MoVHfN₃ (No. 156), at 4.5 GPa by DFT (PBE) -> lattice parameter along the a axis 3.179 angstrom, c 7.117 angstrom, density ρ 9.796 g/cc, mean nearest-neighbour distance 2.085 angstrom
ordered InTe₀.₃₇₅Se₀.₃₇₅S₀.₂₅ (No. 156) by MACE-MPA-0+D3(BJ) (machine-learned potential) -> formation energy from the elements -0.42 eV/atom
beta-Ge3N4 (P63/m) by LAK (remark: doubtful) -> hole effective mass (harmonic mean over directions) 6.512 m_0
MnFe2CoNi8 (Pmm2), +2.4% uniaxial strain along [010] by DFT (PBE) -> lattice parameter along the a axis 3.509 angstrom, length of lattice vector b 3.658 angstrom, c 10.56 angstrom, density ρ 8.516 g/cc, mean nearest-neighbour distance 2.471 angstrom, smallest first-neighbour distance of cobalt 2.430 angstrom
AlLaPbO₄ (No. 107) by SevenNet-0 (machine-learned potential) -> lowest zone-centre optic mode frequency (negative when imaginary) 34.87 1/cm
W2S3Se (P3m1) by rev-vdW-DF2 -> density ρ 8.214 g/cc, mean nearest-neighbour distance 2.451 angstrom, lattice parameter along the a axis 3.208 angstrom, c 12.31 angstrom, mean distance between the tungsten site and the 6 closest atoms 2.464 angstrom
rutile FeF₂ (No. 136), under uniaxial strain of +1% in the [001] direction by DFT (r2SCAN) -> magnetic moment per atom 0.00 Bohr magnetons per atom; vs measured: FeF2 (amorphous): saturation moment per atom = 1.3 μB (film, approximate; saturated at high field, below 21 K, magnetization)
SiO2 (I41/amd) by GW (G₀W₀@PBE) -> calculated bandgap 8.97 eV; vs measured: SiO2 (amorphous, fused silica): band gap = 8.9 eV
AlFeLa₂O₆ (No. 148), under uniaxial strain of -1.2% in the [11̄00] direction by DFT (PBEsol) -> strain averaged over the two transverse directions -0.294 %
Na₂H₂OS (No. 6) by GW (G₀W₀@PBE) -> calculated smallest direct gap 5.341 eV
alpha-MoNa₂O₄, under uniaxial strain of -0.5% in the [001] direction by DFT (r2SCAN) -> density ρ 3.680 g/cc, mean nearest-neighbour distance 1.943 angstrom, smallest first-neighbour distance of sodium 2.367 angstrom, first-shell Na bond distance (max.) 2.384 angstrom, strain averaged over the two transverse directions 0.116 %; vs measured: unstrained MoNa2O4 (cubic, H1_1 type, Fd-3m): density = 3.6 g/cm³
WNbRh3Al7 (P312) by PET-OMAD-S (machine-learned potential) -> cell volume per atom 14.8 Å3/atom